We ran r2SCAN + Landauer transport on Mn at the Σ13 (320)[001] symmetric tilt grain boundary in fcc Cu (substituting for Cu, 1.45 solute atoms per nm²) (remark: this method missed its lab check on pure metals' clean boundaries; what a magnetic solute adds depends strongly on the functional; may not be converged) and found that its increase in resistance-area product over the clean boundary is 0.038 fΩ m², its Sharvin-corrected specific resistance is 0.156 fΩ m², its average electron reflection coefficient is 15.3 % and its ballistic Landauer conductance per unit area is 0.9866 ×10¹⁵ S/m².

We ran PBEsol + Landauer transport on substitutional S on the Ni site at the Σ5(310)[001] symmetric tilt grain boundary of CsCl-type NiAl (1.29 at/nm² of solute) (remark: the same calculation in r2SCAN missed its lab check on pure metals' clean boundaries; may not be converged) and found that its increase in resistance-area product over the clean boundary is 0.214 fΩ m², its Sharvin-corrected specific resistance is 0.770 fΩ m², its average electron reflection coefficient is 43.6 % and its ballistic Landauer conductance per unit area is 0.5670 ×10¹⁵ S/m².

When Mg at the (10-11)[1-210] symmetric tilt boundary in hexagonal close-packed Ru (taking the place of ruthenium atoms, 7.6 solute atoms per square nanometre) is calculated with PBEsol + Landauer transport (remark: the same calculation in r2SCAN missed its lab check on pure metals' clean boundaries; may not be converged), the increase in resistance-area product over the clean boundary is 0.755 fΩ m², the Sharvin-corrected specific resistance is 1.04 fΩ m², the average electron reflection coefficient is 62.7 % and the ballistic Landauer conductance per unit area is 0.6035 ×10¹⁵ S/m².

When interstitial C at the Σ7 (321)[-111] symmetric tilt grain boundary in CsCl-type RuAl (3.0 at/nm² of solute) is calculated with LAK + Landauer transport (remark: the same calculation in r2SCAN missed its lab check on pure metals' clean boundaries; the functionals differ widely on the added resistance; may not be converged), the increase in resistance-area product over the clean boundary is -0.060 fΩ m², the Sharvin-corrected specific resistance is 1.12 fΩ m², the average electron reflection coefficient is 60.4 % and the ballistic Landauer conductance per unit area is 0.5393 ×10¹⁵ S/m².

When O interstitial at the asymmetric Σ27 (1 -4 1)/(-11 -4 5) grain boundary in fcc Rh (35.4° misorientation) (rank 46 among 146 sites, lowest MLIP energy first, solute density 1.09 nm⁻²) is calculated with PBEsol + Landauer transport (remark: the same calculation in r2SCAN missed its lab check on pure metals' clean boundaries), the increase in resistance-area product over the clean boundary is 0.025 fΩ m², the Sharvin-corrected specific resistance is 0.480 fΩ m², the mean reflection coefficient for electrons arriving from the (1 -4 1) grain is 53.1 %, the mean reflection coefficient for electrons arriving from the (-11 -4 5) grain is 52.7 % and the ballistic Landauer conductance per unit area is 1.101 ×10¹⁵ S/m².

We ran PBEsol + Landauer transport on H segregated to the Σ11 (113)[1-10] symmetric tilt GB in face-centred cubic Ir (interstitially segregated, 1.17 solute atoms per square nanometre) (remark: the same calculation in r2SCAN missed its lab check on pure metals' clean boundaries; may not be converged) and found that its increase in resistance-area product over the clean boundary is 0.004 fΩ m², its Sharvin-corrected specific resistance is 0.283 fΩ m², its average electron reflection coefficient is 36.7 % and its ballistic Landauer conductance per unit area is 1.299 ×10¹⁵ S/m².

We ran r2SCAN + Landauer transport on interstitial O at the asymmetric 48.9° grain boundary (1 -4 0)/(-10 -2 7) (Σ51) in bcc Mo (site ranked 76 of 121 from the most stable by a learned potential, 0.81 solute atoms per nm²) (remark: this method missed its lab check on pure metals' clean boundaries; the solute changed the boundary's structure) and found that its increase in resistance-area product over the clean boundary is -0.031 fΩ m², its Sharvin-corrected specific resistance is 0.988 fΩ m², its mean reflection coefficient for electrons arriving from the (1 -4 0) grain is 55.6 %, its mean reflection coefficient for electrons arriving from the (-10 -2 7) grain is 53.4 % and its ballistic Landauer conductance per unit area is 0.5519 ×10¹⁵ S/m².

We ran r2SCAN + Landauer transport on Mn on the Ni site at the (110) twin boundary in MnP-type NiSi (2.94 at/nm² of solute) (remark: this method missed its lab check on pure metals' clean boundaries; the functionals differ widely on the added resistance; what a magnetic solute adds depends strongly on the functional; the functionals differ on the solute's moment; may not be converged) and found that its increase in resistance-area product over the clean boundary is 0.22 fΩ m², its Sharvin-corrected specific resistance is 1.39 fΩ m², its average electron reflection coefficient is 45.7 % and its ballistic Landauer conductance per unit area is 0.3287 ×10¹⁵ S/m².

When the Σ5 (210) symmetric tilt grain boundary about the [001] axis in L12 Al3Sc, with Mn substituting for Sc (0.89 at/nm² of solute) is calculated with LDA + Landauer transport (remark: the same calculation in r2SCAN missed its lab check on pure metals' clean boundaries; what a magnetic solute adds depends strongly on the functional; may not be converged), the increase in resistance-area product over the clean boundary is 0.18 fΩ m², the Sharvin-corrected specific resistance is 1.66 fΩ m², the average electron reflection coefficient is 49.0 % and the ballistic Landauer conductance per unit area is 0.2944 ×10¹⁵ S/m².